{"compound": "Ta2Nb3Mo2", "space_group": "R-3m", "system": "(10-10) surface", "method": "DFT-r2SCAN", "work function φ [eV]": 3.83}
{"compound": "Ti3Pd7", "space_group": "C2/m", "system": "(401)-oriented surface", "method": "DFT-r2SCAN", "work function φ [eV]": 4.21}
{"compound": "TiGe", "space_group": "Pnma", "system": "(001)-oriented surface", "method": "DFT-r2SCAN", "work function φ [eV]": 4.12}
{"compound": "LaPdGa", "space_group": "Pnma", "system": "(101) surface", "method": "DFT-r2SCAN", "work function φ [eV]": 2.59}
{"compound": "Nd2SiS", "space_group": "Cmcm", "system": "(010)-oriented surface", "method": "r2SCAN+rVV10", "work function φ [eV]": 2.96}
{"compound": "PtCd", "space_group": "P4/mmm", "system": "(110)-oriented surface", "method": "DFT-r2SCAN", "work function φ [eV]": 4.43}
{"compound": "bcc Fe", "space_group": "Im-3m", "system": "(321) surface", "expt.": "Fe (Im-3m): work function = 4.7 eV (approximate value, photoelectric)", "method": "DFT-r2SCAN", "work function φ [eV]": 4.27}
{"compound": "LiRh2Si2", "space_group": "P4/mbm", "system": "(201)-oriented surface", "method": "DFT-PBEsol", "work function φ [eV]": 4.59}
{"compound": "HoGa", "space_group": "Pm-3m", "system": "(221)-oriented surface", "method": "DFT-r2SCAN", "work function φ [eV]": 3.52}
{"compound": "Fe5Ga", "space_group": "Cmmm", "system": "(021) surface", "method": "DFT-r2SCAN", "work function φ [eV]": 3.91}
{"compound": "RhTe2", "space_group": "Pa-3", "system": "(210) surface", "method": "DFT-r2SCAN", "work function φ [eV]": 4.76}
{"compound": "Hf2CoIn", "space_group": "C2/m", "system": "(001)-oriented surface, no spin", "method": "r2SCAN+rVV10", "work function φ [eV]": 4.40}
{"compound": "B2 ThTe", "system": "(321)-oriented surface", "method": "r2SCAN+rVV10", "work function φ [eV]": 2.83}
{"compound": "SrIr2O6", "space_group": "Pnma", "system": "(301)-oriented surface", "method": "DFT-r2SCAN", "work function φ [eV]": 5.10}
{"compound": "B19 WIr", "space_group": "Pmma", "system": "(001)-oriented surface", "method": "DFT-r2SCAN", "work function φ [eV]": 5.11}
{"compound": "CaAu2", "space_group": "Imma", "system": "(031)-oriented surface", "method": "DFT-r2SCAN", "work function φ [eV]": 3.20}
{"compound": "CoPdP", "space_group": "P4/nmm", "system": "(101)-oriented surface, no spin", "method": "DFT-r2SCAN", "work function φ [eV]": 4.70}
{"compound": "Sc2NbCrC3", "space_group": "C2/m", "system": "(10-1)-oriented surface", "method": "DFT-r2SCAN", "work function φ [eV]": 3.18}
{"compound": "Ba2SrPd", "space_group": "Pnma", "system": "(010) surface", "method": "DFT-r2SCAN", "work function φ [eV]": 2.37}
{"compound": "ZrGaGe", "space_group": "I41/amd", "system": "(112) surface", "method": "DFT-r2SCAN", "work function φ [eV]": 4.17}
{"compound": "Cr2Ir", "space_group": "Fd-3m", "system": "(111)-oriented surface, no spin", "method": "DFT-r2SCAN", "work function φ [eV]": 3.79}
{"compound": "ScTaGe", "space_group": "P4/nmm", "system": "(001)-oriented surface", "method": "DFT-PBEsol", "work function φ [eV]": 2.76}
{"compound": "TaReC", "space_group": "P4/nmm", "system": "(001)-oriented surface", "method": "DFT-r2SCAN", "work function φ [eV]": 3.43}
{"compound": "Y5Pt2", "space_group": "C2/c", "system": "(111)-oriented surface", "method": "DFT-r2SCAN", "work function φ [eV]": 2.76}